Formula; Space group; Method; V/N [Å^3/atom]
Al2InPAs2; P3m1; PET-MAD-S 1.6 (machine-learned potential); 24